At the r2SCAN+rVV10 level, Fr2PbS3 in C2/m shows a first-neighbor distance r(Pb–S) of 2.43 Å and a first-neighbor distance r(Fr–S) of 3.42 Å. According to r²SCAN, V6C3N in R3 has an elastic modulus c11 of 450 GPa, an elastic modulus c12 of 199 GPa, an elastic modulus c13 of 193 GPa, an elastic modulus c33 of 458 GPa, an elastic modulus c44 of 125 GPa and an elastic modulus c14 of -3.2 GPa. At the r2SCAN+rVV10 level, the hafnium titanium selenide Hf3TiSe8 in R-3m, rhombohedral shows a bulk modulus K of 34 GPa. At the r²SCAN level, intermetallic Sr2Ca3Pd2 in C2/m, monoclinic shows an unsigned quadrupole coupling constant (QCC) of Pd of 65.8 MHz and a position of the highest-frequency peak in the palladium NQR spectrum of 19.4 MHz. According to r²SCAN, Hf4GeC2 in Cmcm has a ρλ along the worst axis of 30.6 ×10⁻¹⁶ Ω m². At the r²SCAN level, intermetallic Hf2Ni in C2/m, monoclinic shows an imaginary part of the interband dielectric function at 3 eV of 14 and an imaginary part of the interband dielectric function at 5 eV of 8.1. At the r²SCAN level, the tungsten rhodium boride W3RhB3 in Cmcm, orthorhombic shows a free-carrier plasma energy without interband screening of 3.60 eV, a minimum principal-axis bare plasma energy ħω_p,min of 2.95 eV, a percentage of solar radiation absorbed by an opaque slab of 39 %, a luminous transmittance of a 10 nm thick film of 16 %, a hyperbolic bandwidth of 0.00 eV and a mean imaginary dielectric constant ε₂ due to interband transitions at wavelengths of 800 to 2500 nm of 49. According to r²SCAN, intermetallic Ni2Al5 in P6_3/mmc, hexagonal has an optical reflectivity R at 450 nm of 61 %, an optical reflectivity R at 550 nm of 63 %, an optical reflectivity R at 633 nm of 60 % and an optical reflectivity R at 650 nm of 60 %. According to r²SCAN, the sodium scandium boride NaScB14 in Imma, orthorhombic has an average atomic basin volume of sodium from Bader analysis of 7.7 Å^3, an average atomic basin volume of scandium from Bader analysis of 8.4 Å^3 and an average atomic basin volume of boron from Bader analysis of 8.2 Å^3. At the r²SCAN level, the nickel indium arsenide Ni2InAs in Pbcm, orthorhombic shows a hyperbolic bandwidth of 0.00 eV and a mean imaginary dielectric constant ε₂ due to interband transitions at wavelengths of 800 to 2500 nm of 36. According to r2SCAN+rVV10, La4NSe2S in P2/m has a G of 46.9 GPa, a modulus of elasticity of 119 GPa, a Poisson ratio (ν) of 0.27, a crystal density of 6.34 g/cm³, a bulk modulus B of 86.5 GPa and an A^U of 1.2. According to r²SCAN, Nd4Si3S12 in R3c has a G of 20.0 GPa, a modulus of elasticity of 54.1 GPa, a Poisson ratio (ν) of 0.35, a crystal density of 4.09 g/cm³, a bulk modulus B of 59.6 GPa and an A^U of 1.1. As measured, it has a density of 4.25 g/cm³ (rhombohedral). According to r²SCAN, Y3Ga2 in P4/mbm has a D(EF) of 0.77 per eV per atom. At the r²SCAN level, CaB4Se7 in Pmn2_1, orthorhombic shows a first-neighbor distance r(B–Se) of 2.04 Å and a first-neighbor distance r(Ca–Se) of 3.05 Å. According to r²SCAN, the aluminum titanium nitride AlTi3N4 in Pm-3m, cubic has an aluminum 3p density of states at the Fermi energy per eV per aluminum atom of 0.002, a titanium 3d density of states at the Fermi energy per eV per titanium atom of 0.85 and a nitrogen 2p density of states at the Fermi energy per eV per nitrogen atom of 0.077. At the r2SCAN+U level, the yttrium scandium neptunium oxide YScNpO6 in P-31c, trigonal shows an energy above hull (E_hull) of 36 meV/atom and a crystal density of 6.26 g/cm³.